First-principles data

crystal & space group & case & method & remark & result \\
\hline
A15 Nb$_{3}$Pt & - & +2% biaxial strain in the (001) plane, other dimensions held & r2SCAN & - & N(E) within ~0.2 eV of E$_{F}$ 1.234 states/eV per atom; E$_{strained}$ − E$_{unstrained}$ 20.50 meV/atom; mean in-plane normal stress in the tension-positive convention 9.480 GPa \\
Bi1 Cu1 O1 Te1 & P4/nmm, No. 129 & -1.5% uniaxial strain along [001] & PBE & doubtful & N(E) within ~0.2 eV of E$_{F}$ 0.082 states/eV per atom \\
tetragonal tungsten disilicide & - & - & SCAN & - & N(E) within ~0.2 eV of E$_{F}$ 0.064 states/eV per atom \\
N4 Nb2 Ta1 Zr1 & P3m1, No. 156 & +1.2% biaxial strain in the (0001) plane & r2SCAN & - & N(E) within ~0.2 eV of E$_{F}$ 0.236 states/eV per atom; E$_{strained}$ − E$_{unstrained}$ 6.819 meV/atom; mean in-plane normal stress in the tension-positive convention 8.255 GPa \\
Co1 Ni1 Si4 & P4/mmm, No. 123 & -4.5% biaxial strain in the (001) plane & WC & - & N(E) within ~0.2 eV of E$_{F}$ 0.172 states/eV per atom \\
Ca1 Cd1 O2 & P4/mmm, No. 123 & - & r2SCAN & - & N(E) within ~0.2 eV of E$_{F}$ 0.062 states/eV per atom \\
AlB2-type TiB2 & P6/mmm & at 4 GPa & PW91 & - & N(E) within ~0.2 eV of E$_{F}$ 0.126 states/eV per atom \\
VWSi4 & Cmmm & - & PBE & - & N(E) within ~0.2 eV of E$_{F}$ 0.324 states/eV per atom \\
Mo1 N2 Nb1 & P-3m1, No. 164 & +1% biaxial strain in the (11-20) plane & WC & - & N(E) within ~0.2 eV of E$_{F}$ 0.407 states/eV per atom \\
Ga2 In4 Lu1 Y1 & Pmm2, No. 25 & +3% biaxial strain in the (001) plane & vdW-DF-C09 & - & N(E) within ~0.2 eV of E$_{F}$ 0.421 states/eV per atom; E$_{strained}$ − E$_{unstrained}$ 14.34 meV/atom; mean in-plane normal stress in the tension-positive convention 3.174 GPa \\
Ag1 Mn6 N2 Zn1 & P4/mmm, No. 123 & +1.6% uniaxial strain along [100] & PBEsol & - & N(E) within ~0.2 eV of E$_{F}$ 0.820 states/eV per atom; spin polarization P close to the Fermi level -13.20 %; maximum spin magnetic moment on a single atom 3.168 Bohr magnetons; E$_{strained}$ − E$_{unstrained}$ 2.142 meV/atom; tension-positive uniaxial stress 3.871 GPa \\
Al3 Au1 Co1 & P3m1, No. 156 & +2% uniaxial strain along [0001] & PBE & - & N(E) within ~0.2 eV of E$_{F}$ 0.226 states/eV per atom \\